First-principles data

When an In atom (bonded to 6 O; 3.40 Å from the defect) at an O vacancy holding one H (charge +1; as H on metal; the missing O was bonded to 2 In and 1 Ga; nearest metals In at 1.9 Å, Ga at 2.0 Å, In at 2.5 Å, In at 3.4 Å and In at 3.4 Å) in amorphous oxide of In and Ga in the atomic ratio 2:1 is calculated with DFT (r2SCAN) (remark: such values missed their lab check, which had only other elements; a learned potential made the glass), the nuclear quadrupole interaction constant C_Q(¹¹⁵In) is 124 MHz and the η$_{Q}$ is 0.09.

We ran DFT (r2SCAN) on one impact of a neutral 25 eV H atom on rearranged form of amorphous SiO2 with F (incident along the normal, on a line that passes 0.56 Å from F 1.4 Å below the top and 0.92 Å from Si 2.3 Å below the top, slab at 0 K, at the moment of the greatest force on the projectile) (remark: not checked against measurements; one trajectory, not a mean; a learned potential made the glass) and found that its potential energy U, with U = 0 for the slab at rest and the projectile infinitely far away is 20.24 eV.

When a surface Hf atom (bonded to 5 O, and to O of the adsorbate; 1.9 Å below the adsorbate-free surface's top heavy atom) beside reacted H2O (split into OH (on Hf) and H (on O)) on clean surface of HfO$_{2}$ in the amorphous phase (areal coverage of 0.84 per square nanometer) is calculated with r²SCAN ΔSCF on r²SCAN+rVV10 geometries (remark: its lab check passed, but had no case like this; one small patch, and a learned potential made the glass; its calibration, in a metal, may not carry over; other products may be lower; less sure for a transition metal in a compound), the Hf 4f7/2 binding energy (referenced to the vacuum level of the adsorbate-free surface, calibrated to one measured line) is 21.67 eV.

When CHOH* → COH* + H* on Al/Ru-terminated RuAl(110) is calculated with RPBE//rev-vdW-DF2 (remark: the saddle is mainly another motion than the bond's breaking), the activation energy from the adsorbed reactant is 0.25 eV.

When an O atom (bonded to 2 Ga and 2 Zn; to 2 Ga and 1 Zn without the defect; 2.66 Å from the defect) at an O vacancy holding two H (charge 0; as two H on metals; the missing O was bonded to 2 Ga and 1 Zn; nearest metals Ga at 1.8 Å, Ga at 2.1 Å, Zn at 2.1 Å, Ga at 3.5 Å and Zn at 3.7 Å) in amorphous Ga-Zn oxide (Ga:Zn = 1:1) is calculated with DFT (r2SCAN) (remark: not checked against measurements; a learned potential made the glass; with the core hole its sign may differ), the O 1s binding energy shift in the initial-state approximation, relative to the O mean in the pristine film is 0.20 eV and the initial-state O 1s core-level binding energy shift relative to the same atom in the defect-free structure is -0.04 eV.

When the reaction Zr(CH3CH(CH2)CH3)Cl3* + H* → ZrCl3* + CH3CH(CH3)CH3* on Al-terminated D023-ZrAl3(110) is calculated with optB88-vdW//rev-vdW-DF2 (remark: this method puts whole depositions too far uphill), the ΔE$_{rxn}$ (species adsorbed separately) is 0.18 eV.

When a lone Zn ad-atom on Cu(111) is calculated with RPBE (remark: the same calculation in r2SCAN+rVV10 missed its lab check on barriers), the activation energy for adatom hopping along the easiest direction is 0.044 eV.

When Pd_5 cluster on the clean distorted cubic TaN(100) surface (most stable configuration found, no reaction with the surface) is calculated with r²SCAN+rVV10 (remark: this method missed its lab check; rests on an intact structure that is metastable against reacting with the surface; the slab's magnetism may be an artefact; this method wrongly makes the bulk metal magnetic; a soft, vacancy-free slab, unlike the real crystal), the excess energy per atom relative to the bulk metal is 0.48 eV.

We ran r²SCAN on HSE06 geometries on Re incorporated on the Ga sublattice in InGaZnO$_{4}$ [No. 10] (Ga and Zn ordered in rows, charge +1, spin 3/2, about C1 symmetry, nucleus: In with 6 O at 2.13 to 2.25 Å, 3.7 Å from the atom with the most spin) (remark: the sign means little, as η is near 1) and found that its NQCC of ¹¹⁵In is -159 MHz.

When the reaction O-H* + Si2Cl6 → O-Si(SiCl3)Cl2* + HCl (first ligand exchange; SiCl3 = trichlorosilyl) on Ge(100)-(2×1) with OH-Ge-Ge-H dimers, all oriented the same way along the row (1.28 nm² slab cell) is calculated with transition-state theory on ωB97M-V//r²SCAN+rVV10 (remark: r2SCAN+rVV10 missed its lab check on barriers; a barrierless path may exist; a lower path may exist), the log10 of the number of barrier crossings per second per free site from the gas at 1 Torr, 300 °C is 3.7, the log10 of the number of barrier crossings per second per free site from the gas at 1 Torr, 400 °C is 3.1, the log10 of the surface reaction rate constant in s⁻¹, starting from the adsorbed state, at 100 °C is 7.6, the log10 of the surface reaction rate constant in s⁻¹, starting from the adsorbed state, at 200 °C is 8.5, the log10 of the surface reaction rate constant in s⁻¹, starting from the adsorbed state, at 300 °C is 9.2 and the log10 of the surface reaction rate constant in s⁻¹, starting from the adsorbed state, at 400 °C is 9.6.

When the reaction Rh(C2H4)2(acac)* → Rh(CH3C(O)CHC(CH2)O)(C2H4)2* + H* on Rh(211) precovered with 7.9 NH per nm² (1.78 nm² cell, acac: acetylacetonate) is calculated with harmonic transition-state theory on RPBE//rev-vdW-DF2 (remark: may be too fast, as any rise to the separated fragments isn't counted; the reactant is unbound in this method, so this means little), the log10 k$_{f}$(200 °C) in s⁻¹ is -1.4, the log10 k$_{f}$(300 °C) in s⁻¹ is 0.9 and the log10 k$_{f}$(400 °C) in s⁻¹ is 2.6.

We ran RPBE//rev-vdW-DF2 on H$_{2}$O$_{2}$* → OOH* + H* on Ir(111) already carrying 2.9 × 10¹⁴ CH$_{2}$CHCH$_{2}$/cm² (simulation cell of 1.03 nm² in the surface plane) and found that its activation energy from the adsorbed reactant is 0.98 eV.